HSE06 hybrid DFT predicts that a germanium-on-phosphorus substitution (site 1 of 6) in In4Ga3P6As (R3m) (site fraction 1/18) (remark: doubtful) has a calculated maximum gap around the Fermi energy of 1.042 eV, a cell spin magnetic moment of 0.000 Bohr magnetons and a highest spin moment of any atom of 0.000 Bohr magnetons.
r²SCAN+D3(BJ)-ATM predicts that a bismuth-on-selenium substitution in FrLiHgSe2 (I-4m2) (site fraction 1/10) has a calculated maximum gap around the Fermi energy of 0.769 eV and a calculated gap between the highest occupied and lowest unoccupied levels of 0.769 eV.